Computed values

N-for-O substitution in amorphous In-Ga oxide with 1 In to every 1 Ga, site: O, original coordination: 2 Ga (1.90, 1.92 Å) + 1 In (2.24 Å), Fermi level: CBM, reference states: ½N2 and ½O2 | HSE06 (relaxed in HSE06) (remark: a learned potential made the glass; not checked against measurements, and a related check on crystals missed; one site in one model; may include the glass's own relaxation) | defect formation energy E^f[X^q] for q = 0: 4.32 eV | defect formation energy E^f[X^q] for q = -1: 3.37 eV
CH2CN adsorbate on NiSi2(111), Si-terminated | RPBE//rev-vdW-DF2 (remark: the same calculation in rev-vdW-DF2 missed its lab check) | ΔE_form with CH4, NH3 and H2 gases as the energy reference: 3.69 eV
adsorbed H atom on the Si-terminated tetragonal MoSi2(112) surface precovered with 4.8 Si atoms/nm², surface cell area 1.24 nm² | RPBE//rev-vdW-DF2 (remark: the same calculation in rev-vdW-DF2 missed its lab check on clean surfaces) | ΔEf (vs. H2(g)): -0.42 eV | change in adsorption energy relative to the clean surface (positive = weaker binding): 0.05 eV
Al(CH3)F adsorbed on Rh(211) | RPBE//rev-vdW-DF2 (remark: the same calculation in rev-vdW-DF2 missed its lab check; some starts fell apart, so it may be short-lived) | formation energy ΔEf with respect to solid aluminum and gaseous CH4, HF and H2: -1.88 eV
Al(acac)I adsorbed on Al-terminated θ-CuAl2(001), acac: acetylacetonate | optB88-vdW//rev-vdW-DF2 (remark: the same calculation in rev-vdW-DF2 missed its lab check; the surface itself rearranges) | E_f [Al(s)/CH4(g)/H2O(g)/HI(g)/H2(g) references]: 0.13 eV
Ru(CO) adsorbed on Ru(0001) precovered with 3.9 N per nm², 1.02 nm² cell | RPBE//rev-vdW-DF2 (remark: the same calculation in rev-vdW-DF2 missed its lab check on clean surfaces; the search may have missed a lower arrangement of the layer) | formation energy ΔEf with respect to solid ruthenium and gaseous CH4, H2O and H2: 2.82 eV | change in adsorption energy relative to the clean surface (positive = weaker binding): 0.29 eV
Co(iPr-dad) adsorbed on Si-terminated CoSi2(111), iPr-dad: 1,4-diisopropyl-1,4-diazabutadiene | rev-vdW-DF2 (remark: this method missed its lab check) | formation energy ΔEf with respect to solid cobalt and gaseous CH4, NH3 and H2: 5.42 eV
adsorbed HCOO on Mo(321) | RPBE//rev-vdW-DF2 (remark: the same calculation in rev-vdW-DF2 missed its lab check) | ΔE_form with H2O, CH4 and H2 gases as the energy reference: 0.28 eV
N vacancy near the interface of a SiO2 layer on top of Si3N4, in a-Si3N4 4.6 Å from interface 1, at a site bound to 3 Si, Fermi energy at the a-Si3N4 valence-band edge, against the isolated N2 molecule | r2SCAN (remark: one site in one model; not converged with the cell's size; not checked against measurements) | E^f (q = +1): 1.69 eV | E^f (q = -3): 12.84 eV
CH3NHC on Ni-terminated delta-Ni2Si(100) (axes b < a < c) | r²SCAN+rVV10//rev-vdW-DF2 (remark: the same calculation in rev-vdW-DF2 missed its lab check) | ΔE_form with CH4, NH3 and H2 gases as the energy reference: 2.55 eV
Ta((CH3)3CN)(CH3NCH2)(N(CH3)2)2 adsorbed on N-terminated ε-TaN(10-11) | optB88-vdW//rev-vdW-DF2 (remark: the same calculation in rev-vdW-DF2 missed its lab check) | formation energy ΔEf with respect to solid tantalum and gaseous CH4, NH3 and H2: 3.11 eV
hydrogen interstitial near the heterointerface of an amorphous Al2O3 film on amorphous In3GaZn2O8, 0.5 Å deep in amorphous Al2O3 measured from interface 2, site bonded to 1 O for charge +1 and to 1 In + 1 Zn for charge -1, Fermi level at the VBM of amorphous In3GaZn2O8, H2 molecules as reservoir | HISS (remark: one site in one model; not checked against measurements) | E^f (q = 0): 2.80 eV | E^f (q = -1): 4.39 eV
adsorbed CCHCHC on Ir(111) | optB88-vdW//rev-vdW-DF2 (remark: the same calculation in rev-vdW-DF2 missed its lab check) | ΔE_form (ref. CH4(g) and H2(g)): 3.99 eV
W(cyclo[CCHCHCHCHCH]) adsorbed on Si-terminated tetragonal WSi2(112) | optB88-vdW//rev-vdW-DF2 (remark: the same calculation in rev-vdW-DF2 missed its lab check) | formation energy referenced to solid W and gas-phase CH4 and H2: 5.42 eV
a-InGaZnO4 (cooled at 270 K/ps) with interstitial Cl, site where it relaxes to chloride at q = -1, with a Cl–Zn bond of 2.36 Å and a Cl–In bond of 2.70 Å, Fermi level at the CBM, referenced to ½Cl2 | r2SCAN (remark: a learned potential made the glass; not checked against measurements; one site in one model; includes a lasting rearrangement of the glass) | defect formation energy E^f[X^q] for q = -1: -0.84 eV
Sc(acac) adsorbed on Al/Sc-terminated Al3Sc(111), acac: acetylacetonate | rev-vdW-DF2 (remark: this method missed its lab check) | formation energy ΔEf with respect to solid scandium and gaseous CH4, H2O and H2: 1.99 eV
star-C4 adsorbed on Al/Ir-terminated IrAl(110), star-C4: three bare carbon atoms around a fourth | r²SCAN+rVV10//rev-vdW-DF2 (remark: the same calculation in rev-vdW-DF2 missed its lab check) | ΔE_form (ref. CH4(g) and H2(g)): 9.96 eV
an interstitial H2 molecule in amorphous Ga-Zn oxide (Ga:Zn = 1:1), mean over sites beside voids, Fermi level at the conduction band minimum, against H2 gas | DD-PBE0 (remark: a learned potential made the glass; not checked against measurements) | energy to form the defect with net charge 0 and H2 intact: 0.21 eV
adsorbed CH3CO on Cu(111) | RPBE//rev-vdW-DF2 (remark: the same calculation in rev-vdW-DF2 missed its lab check) | ΔE_form with CH4, H2O and H2 gases as the energy reference: 3.45 eV
SiN(CH3)2(ads) on Ti5Si3(0001) with Si/Ti termination | r²SCAN+rVV10//rev-vdW-DF2 (remark: the same calculation in rev-vdW-DF2 missed its lab check; run without spin, with rev-vdW-DF2's change with spin added; the program warned about an electronic state) | E_f (vs. CH4(g), NH3(g), SiH4(g), H2(g)): 0.33 eV
N on O's site in amorphous In-Ga-Zn oxide (In:Ga:Zn = 3:1:1), at an O site originally bonded to In at 2.12 Å, In at 2.24 Å, In at 2.34 Å, In at 2.37 Å, Fermi level at the conduction band minimum, against ½N2 and ½O2 | HSE06 (remark: a learned potential made the glass; not checked against measurements, and a related check on crystals missed; one site in one model) | defect formation energy E^f[X^q] for q = -1: 4.10 eV
Cl_O in a-In2O3, O site with original O–In bond lengths of 2.09, 2.14, 2.21 and 2.27 Å, EF at the CBM, referenced to ½Cl2 and ½O2 | HSE06 (remark: a learned potential made the glass; not checked against measurements; one site in one model; a lower form of another sort isn't counted) | defect formation energy E^f[X^q] for q = +1: 1.70 eV
F_O defect in a-In-Ga-Zn-O with a cation ratio of In:Ga:Zn = 2:1:1, O site with d(O–Ga) = 1.87 Å and d(O–In) = 2.05, 2.14 Å in the defect-free cell, εF at CBM, μ = ½E(F2) and ½E(O2) | DD-PBE0 (remark: a learned potential made the glass; not checked against measurements; one site in one model; includes a lasting rearrangement of the glass) | defect formation energy E^f[X^q] for q = -1: 0.08 eV
Ni(CH3C(O)CHC(CH2)O) adsorbed on Ni/Si-terminated NiSi(010) (axes b < a < c) | rev-vdW-DF2 (remark: this method missed its lab check) | formation energy ΔEf with respect to solid nickel and gaseous CH4, H2O and H2: 3.44 eV
interstitial hydrogen near the interfaces of Si3N4 with the two polar faces of Al0.25Ga0.75N, 5.8 Å into the Al0.25Ga0.75N from interface 2, the N face, (000-1), of Al0.25Ga0.75N against Si3N4, bonded to 1 N at charge +1, bonded to 3 Al at charge -1, Fermi level at the VBM of Al0.25Ga0.75N, against H2 molecules | HISS (remark: one site in one model; the H stays a proton, with its electrons on the stack's own atoms; not checked against measurements) | E^f (q = 0): 2.95 eV
Al(CH3CH(CH3)O)(N(CH3)2) adsorbed on Al-terminated γ-TiAl(110) | optB88-vdW//rev-vdW-DF2 (remark: the same calculation in rev-vdW-DF2 missed its lab check) | E_f [Al(s)/CH4(g)/H2O(g)/NH3(g)/H2(g) references]: 0.51 eV
F on O's site in amorphous Ga-Zn oxide (Ga:Zn = 5:1), at an O site originally bonded to Ga at 1.83 Å, Ga at 1.86 Å, Ga at 1.93 Å, Fermi level at the conduction band minimum, against ½F2 and ½O2 | HSE06 (relaxed in HSE06) (remark: a learned potential made the glass; not checked against measurements; one site in one model; the ion has left its site, so it's more like an interstitial near a neutral vacancy) | defect formation energy E^f[X^q] for q = -1: 0.95 eV
Ni(acac) adsorbed on Al/Ni-terminated NiAl(110) precovered with 12.8 Al per nm², 0.94 nm² cell, acac: acetylacetonate | RPBE//rev-vdW-DF2 (remark: the same calculation in rev-vdW-DF2 missed its lab check on clean surfaces; an adsorbed state may be short-lived) | formation energy ΔEf with respect to solid nickel and gaseous CH4, H2O and H2: 4.96 eV
interstitial H at the interface between SiO2 and Si0.75Ge0.25(001) strained to the Si lattice, 5.6 Å into the amorphous SiO2 from interface 1, bonded to 1 O at charge +1, bonded to 1 Si at charge -1, Fermi level at the VBM of Si0.75Ge0.25, against H2 molecules | HISS (remark: one site in one model; not checked against measurements) | E^f (q = +1): 1.01 eV | E^f (q = 0): 2.44 eV
interstitial H near the interface of Al2O3 on As-terminated In0.5Ga0.5As(001), 0.3 Å into the amorphous Al2O3 from interface 2, the lower As-terminated (001) face of In0.5Ga0.5As against Al2O3, bonded to 1 O at charge +1, bonded to 2 Al at charge -1, Fermi level at the VBM of In0.5Ga0.5As, against H2 molecules | r2SCAN (remark: one site in one model; its depth differs with its charge; not checked against measurements) | E^f (q = -1): 0.92 eV
adsorbed CCHC(CHC)CHC on Co(0001) | optB88-vdW//rev-vdW-DF2 (remark: the same calculation in rev-vdW-DF2 missed its lab check) | ΔE_form (ref. CH4(g) and H2(g)): 8.50 eV
molecular O2 interstitial defect in amorphous InZnO (In/Zn = 2/1), at a site beside a void where it rests at charge 0 as a triplet O2 molecule, with O bonded to Zn at 2.18 Å, In at 2.62 Å, and O bonded to In at 2.59 Å, Fermi level at the conduction band minimum, against O2 gas | HSE06 (relaxed in HSE06) (remark: a learned potential made the glass; not checked against measurements, and a related check on crystals missed; without dispersion; one site in one model; includes a lasting rearrangement of the glass) | defect formation energy E^f[X^q] for q = -1: 1.09 eV